zincblende MgTe, type: NiAs by r2SCAN+rVV10 -> relative energy of the NiAs-type structure 23 meV atom⁻¹